{"compound": "SBT (SrBi2Ta2O9)", "space_group": "Aea2", "system": "v_O, crystallographic site 4a located at 0, 0, 0.49", "method": "r²SCAN with HSE06 band edges", "remark": "further charges may be stable; By its imaginary polar vibration the perfect crystal would distort at 0 K, and these numbers are for the undistorted form", "transition level above valence band (+2/+1) [eV]": 3.69, "transition level below conduction band (+2/+1) [eV]": 0.01, "transition level above valence band (+1/0) [eV]": 3.70, "transition level below conduction band (+1/0) [eV]": 0.00}
{"compound": "thorium oxide selenide (ThOSe)", "space_group": "P4/nmm", "system": "Nb_Th", "method": "HSE06", "transition level above valence band (+1/0) [eV]": 0.40, "transition level below conduction band (+1/0) [eV]": 1.21, "transition level above valence band (0/-1) [eV]": 1.14, "transition level below conduction band (0/-1) [eV]": 0.47}
{"compound": "lutetium titanium silicide LuTiSi", "space_group": "P4/nmm", "system": "(101) slab, top layer a half-occupied layer of Si, then Ti", "method": "r²SCAN", "moment within spheres of topmost atoms (Ti) [μB]": 0.62}
{"compound": "potassium copper niobium selenide KCu2NbSe4", "space_group": "Ama2", "system": "Ti_Nb", "method": "r²SCAN+rVV10 with HSE06 band edges", "transition level above valence band (0/-1) [eV]": 0.16, "transition level below conduction band (0/-1) [eV]": 2.05}
{"compound": "GaAs", "system": "Zn migration by the interstitial mechanism, zinc-blende, charge +2", "method": "r²SCAN", "migration barrier (in all three dimensions) [eV]": 0.44}
{"compound": "AuCu3-type ScIn3", "space_group": "Pm-3m", "system": "(100) surface, ending in ScIn over 2 In", "method": "r²SCAN", "work function [eV]": 3.74}
{"compound": "calcium copper iridium oxide Ca3CuIrO6", "space_group": "C2/c", "system": "Ca and Cu on each other's sites, charge: 0", "method": "r²SCAN", "remark": "ends as another defect, in which an exchanged atom lies far from the site that it was given", "energy to exchange two nearby atoms [eV]": 0.99}
{"compound": "indium aluminum phosphide InAlP2", "space_group": "I-42d", "system": "P_In, growth conditions giving the lowest defect formation energy", "method": "r²SCAN with HSE06 band edges", "formation energy with Fermi level in mid gap [eV]": 1.93}
{"compound": "wolframite indium orthoniobate", "system": "Mg_In", "method": "r²SCAN with HSE06 band edges", "emission width at 300 K (electron capture at charge 0) [eV]": 0.70}
{"compound": "(001)-oriented tetragonal copper(II) chromite surface", "space_group": "I41/amd", "system": "top layer a half-occupied layer of Cu, then Cr2O4, from the bulk band edges", "method": "HSE06", "ionization potential [eV]": 5.81}
{"compound": "(011)-oriented As1 P1 Sn1 Zn1 surface", "space_group": "I212121", "system": "top layer a half-occupied layer of As, then Zn, from the bulk band edges", "method": "r²SCAN", "ionization potential [eV]": 4.71}
{"compound": "hafnium zirconate (HfZrO4)", "space_group": "Pc", "system": "Y_Zr-Al_Hf complex, ordered mixed crystal", "method": "r²SCAN", "remark": "the host may rearrange around Al_Hf–Y_Zr(0)", "metastable transition level above valence band (0/-1) [eV]": 0.66}
{"compound": "SiC", "system": "Zn migration by the interstitial mechanism, 4H, charge 0", "method": "RPA+ on r²SCAN's orbitals", "remark": "r2SCAN's own value at that k-point differs by 0.40 eV from that with the cell's usual sampling, so the defect's levels disperse or its state differs; this method missed its lab check", "migration barrier (within the (0 0 1) plane) [eV]": 0.73}
{"compound": "hexagonal perovskite Ba5Ta4O15", "system": "F_O, Wyckoff site 6i, x = 0.16, y = 0.84, z = 0.39", "method": "r²SCAN with HSE06 band edges", "remark": "further charges may be stable", "transition level above valence band (+1/0) [eV]": 4.14, "transition level below conduction band (+1/0) [eV]": 0.39}
{"compound": "cesium mercury chloride Cs3HgCl5", "space_group": "Pnma", "system": "(011) slab, top layer Cl, then Cl and Cs, from the bulk band edges", "method": "HSE06", "electron affinity [eV]": 3.14}
{"compound": "Ti2Ge3Si", "space_group": "Pmma", "system": "(010) surface, ending in half a plane of TiGeSi over TiGe2", "method": "r²SCAN", "tensile surface stress averaged over directions [N/m]": 2.1}
{"compound": "copper tin tungsten sulfide Cu6SnWS8", "space_group": "F-43m", "system": "Al_Sn, growth conditions giving the lowest defect formation energy", "method": "r²SCAN with HSE06 band edges", "remark": "further charges may be stable", "formation energy with Fermi level in mid gap [eV]": -0.18}
{"compound": "(111)-oriented A15 triniobium aluminide surface", "space_group": "Pm-3n", "system": "top layer a half-occupied layer of Al, then 3 Nb", "method": "r²SCAN", "outer atoms move out from slab middle (Al) [Å]": -0.27}
{"compound": "Eu2PdH4", "space_group": "Pnma", "system": "(001) surface, ending in EuPdH over H, from the bulk band edges", "method": "r²SCAN", "electron affinity [eV]": 1.98}
{"compound": "rubidium dysprosium oxide RbDyO2", "space_group": "R-3m", "system": "O_i", "method": "r²SCAN with HSE06 band edges", "remark": "further charges may be stable", "unpaired electrons (charge +1)": 1, "unpaired electrons (charge 0)": 0.00, "unpaired electrons (charge -2)": 0.00}
{"compound": "(100)-oriented half-Heusler TaRhSn surface", "system": "top layer a half-occupied layer of Rh, then TaSn", "method": "r²SCAN", "tensile surface stress averaged over directions [N/m]": 2.3}
{"compound": "cesium rubidium lutetium chloride Cs2RbLuCl6", "space_group": "Fm-3m", "method": "r²SCAN+rVV10", "nearest neighbours (Lu–Cl) [Å]": 2.56, "nearest neighbours (Rb–Cl) [Å]": 3.04, "nearest neighbours (Cs–Cl) [Å]": 3.97}
{"compound": "rutile iridium dioxide", "system": "dilute Pd solute", "method": "r²SCAN", "remark": "it replaces Ir; with a chemical potential of -0.65 eV for the replaced atom", "heat of solution from its element [eV]": 0.86}
{"compound": "Mg4P6N12Se", "space_group": "I-43m", "system": "(110) surface, ending in half a plane of P over 2 N", "method": "r²SCAN", "outer atoms move out from slab middle (P) [Å]": 0.04}
{"compound": "(110)-oriented Ca3 Mn2 O12 Si3 surface", "space_group": "I41/a", "system": "top layer a half-occupied layer of O, then 3 O, from the bulk band edges", "method": "HSE06", "ionization potential [eV]": 6.78}
{"compound": "YbRh2Si2", "space_group": "I4/mmm", "system": "(103) surface, ending in Rh over Si", "method": "r²SCAN", "surface energy [J/m2]": 1.63}
{"compound": "KCu4AsS4", "space_group": "P21", "system": "interstitial H", "method": "r²SCAN with HSE06 band edges", "emission width at 300 K (hole capture at charge 0) [eV]": 0.34}
{"compound": "Bi1 O6 Sb1 Sn1", "space_group": "P312", "system": "N_O", "method": "DD-RSH-CAM", "transition level above valence band (0/-1) [eV]": 1.89, "transition level below conduction band (0/-1) [eV]": 2.33}
{"compound": "AgCd2GaS4", "space_group": "Pmn21", "system": "(110) surface, ending in Ag over S", "method": "r²SCAN", "tensile surface stress averaged over directions [N/m]": -0.2}
{"compound": "sinoite (disilicon dinitride oxide)", "system": "v_N-F_O complex", "method": "HSE06", "remark": "F_O–v_N can rearrange into a lower defect; at or just beyond a band edge in HSE06", "transition level above valence band (-2/-3) [eV]": 6.84, "transition level below conduction band (-2/-3) [eV]": -0.24}
{"compound": "(110)-oriented Ca1 Li1 Mg1 N3 Si1 surface", "space_group": "C2/m", "system": "top layer N, then LiCa, from the bulk band edges", "method": "HSE06", "electron affinity [eV]": -0.02}
{"compound": "KTP-type KSnO(PO4)", "system": "H_i, growth conditions giving the lowest defect formation energy", "method": "r²SCAN with HSE06 band edges", "formation energy with Fermi level at valence band top (charge +1) [eV]": -2.38, "formation energy with Fermi level at valence band top (charge -1) [eV]": 6.15}